Computed values

[r²SCAN with the coupling to phonons] La3ZnO in Imma: Sommerfeld constant γ from r2SCAN = 12.82 mJ/(mol K²)
[HSE06] Sr3Ga3Ge2TaO14 in P321: theoretical smallest direct band-gap energy Eg,dir = 5.45 eV, theoretical Eg^SOC = 5.37 eV, density = 5.41 g cm⁻³, energy above the lowest-energy combination of other phases = -12 meV per atom
[r2SCAN] (211) CsSH surface in I4/m: γ_surf = 0.17 J/m2
[r2SCAN] (011) CaUPt2Ge2 surface in Imm2: γ_surf = 1.06 J/m2
[r2SCAN] SrAg2GeS4 in I222: electronic contribution to the dielectric constant = 6.08, lowest zone-center optical phonon frequency = 54 cm^-1, highest Γ-point phonon frequency including LO–TO splitting = 407 cm^-1, largest eigenvalue of the static dielectric tensor = 16.0
[r2SCAN] Fe2VSi in Fm-3m, (110) surface: vacuum work function = 4.63 eV
[HSE06] BeZnGe2As4 in I-42m: theoretical smallest direct band-gap energy Eg,dir = 0.72 eV, density = 5.11 g cm⁻³, energy above the lowest-energy combination of other phases = 17 meV per atom
[r²SCAN+rVV10] Sr3N2 in Ia-3: compression modulus = 56 GPa
[r²SCAN+rVV10] Zn2TeS in P-4m2: atomic volume = 23.5 Å³/atom
[r2SCAN] (101) AgCuHgSiTe4 surface in I-4: γ_surf = 0.29 J/m2
[r2SCAN] Hf3Ru2 in P4/mmm: theoretical band gap = 0.00 eV
[AMSET without the carriers' screening of phonons (r²SCAN's bands fitted to HSE06's, with spin-orbit coupling)] Cs3NaS2 in P21/m, temperature: 600, bands: hse06, carriers: electrons, doping: 19: thermoelectric power from AMSET for 10¹⁹ electrons/cm³ at 600 K = -261 μV K⁻¹, n-type PF_max at 600 K calculated with AMSET = 1.8 μW/(cm K²), maximum n-type power factor along the best axis at 600 K (AMSET) = 2.3 μW/(cm K²), AMSET n-type PF_best/PF_worst at 600 K and the optimal doping for the best axis = 1.8, peak n-type ZT at 600 K with an assumed lattice thermal conductivity = 0.10